Calculated properties

Ir2 Mg1 W1 (space group P4/mmm, no. 123) by DFT-r2SCAN => mean imaginary part of the interband dielectric function from 800 to 2500 nm 19